Calculated properties

Q: What does DFT-r2SCAN give for orthorhombic Y4C5 (yttrium carbide) (Pbam)?
A: The plasma frequency is 3.26 eV, the rms Fermi velocity is 4.32 ×10⁵ m/s, the resistivity times mean free path is 22.0 ×10⁻¹⁶ Ω m², the lowest plasma frequency is 2.46 eV, the highest plasma frequency is 3.75 eV and the resistivity times mean free path along best axis is 16.0 ×10⁻¹⁶ Ω m².

Task: estimate the DFT-r2SCAN result for tetragonal intermetallic MnFe2Pt9 (P4/mmm).
Answer: log moment slope with log volume 0.44 and hydrostatic bulk modulus 240 GPa

Q: What does DFT-r2SCAN give for tetragonal BCo2PY (I4mm)?
A: The mean Bader charge (Y) is 1.73 e, the mean Bader charge (Co) is -0.12 e, the mean Bader charge (B) is -0.54 e and the mean Bader charge (P) is -0.96 e.

Q: What does DFT-r2SCAN give for triclinic La8Cu3O16 (lanthanum copper oxide) (P-1)?
A: The electron effective mass is 5.20 m_e.

Q: What does DFT-r2SCAN give for orthorhombic intermetallic FeCo7 (Immm)?
A: The nearest neighbours (Co–Co) is 2.41 Å and the nearest neighbours (Fe–Co) is 2.43 Å.

Q: What does r2SCAN+rVV10 give for tetragonal BiCLa2Mg (P4/mmm)?
A: The colour CIELAB (L*) is 69, the colour CIELAB (a*) is -2, the colour CIELAB (b*) is 0.00 and the colour CIELAB (C*) is 2.

Task: estimate the DFT-r2SCAN result for tetragonal Ni9Zn2Ge (nickel zinc germanide) (P4/mmm).
Answer: mean Bader charge (Ni) -0.10 e, mean Bader charge (Zn) 0.32 e and mean Bader charge (Ge) 0.22 e

Task: estimate the DFT-r2SCAN result for tetragonal CaC4O4 (calcium squarate) (I4_1/amd).
Answer: shear modulus 18.8 GPa, Young's modulus 51.5 GPa, Poisson ratio 0.37, density 2.08 g/cm³, hydrostatic bulk modulus 65.0 GPa and universal anisotropy index 9.4

Task: estimate the r2SCAN+rVV10 result for orthorhombic SnSe2 (tin(IV) selenide) (Ibam).
Answer: gap slope with pressure -255 meV/GPa, computed gap slope with log volume 2.86 eV, computed least direct gap slope with log volume 0.37 eV and hydrostatic bulk modulus 11.2 GPa

Task: estimate the DFT-r2SCAN result for orthorhombic CaPt5Si2 (calcium platinum silicide) (Immm).
Answer: unscreened plasma energy of free electrons 4.25 eV, least unscreened plasma energy over polarisations 3.29 eV, lowest plasmon 17.27 eV, plasmonic quality −ε1/ε2 at 633 nm 0.08, sunlight absorbed by an opaque piece 42 % and daylight through a 10 nm film 25 %

Task: estimate the DFT-r2SCAN result for Ir2PtZn4 (Cmmm).
Answer: plasma frequency 4.73 eV, rms Fermi velocity 5.90 ×10⁵ m/s, resistivity times mean free path 14.2 ×10⁻¹⁶ Ω m², lowest plasma frequency 3.61 eV, highest plasma frequency 5.27 eV and resistivity times mean free path along best axis 11.9 ×10⁻¹⁶ Ω m²

Q: What does DFT-r2SCAN give for tetragonal Rb2Cu2TiS4 (rubidium copper titanium sulfide) (P4_2/mcm)?
A: The mean Bader charge (Rb) is 0.82 e, the mean Bader charge (Cu) is 0.47 e, the mean Bader charge (Ti) is 1.70 e and the mean Bader charge (S) is -1.07 e.

Task: estimate the DFT-r2SCAN result for cubic BaZn3Sn4O12 (barium zinc tin oxide) (Im-3).
Answer: field gradient Vzz (Ba) 0.00 ×10²¹ V/m², field gradient Vzz (Zn) 16.8 ×10²¹ V/m², field gradient's asymmetry (Zn) 0.04, quadrupole coupling size (Zn) 49.5 MHz, highest NQR line (Zn) 14.9 MHz and field gradient Vzz (Sn) 0.44 ×10²¹ V/m²

Task: estimate the r2SCAN+U result for monoclinic Cu3O16P4Pb3 (C2/c).
Answer: computed least direct gap 2.21 eV and computed band gap with spin-orbit coupling 2.16 eV

Q: What does r2SCAN+rVV10 give for monoclinic C10H8N2S2 (P2_1/c)?
A: The formation energy is 0.0 eV/atom.

Task: estimate the DFT-r2SCAN result for monoclinic B2Ba2CuO6 (C2/m).
Answer: gap slope with pressure 11.9 meV/GPa, computed gap slope with log volume -0.67 eV, computed least direct gap slope with log volume -0.60 eV, log moment slope with log volume -0.02 and hydrostatic bulk modulus 56.2 GPa